Compound & Symmetry & Case & Functional & Remark & Enthalpy of dissolution of the solute from its elemental form [eV] \\
\hline
LaRh2Ge2 & I4/mmm & isolated P impurity & r2SCAN & it replaces Ge; with a chemical potential of -1.11 eV for the replaced atom & -1.66 \\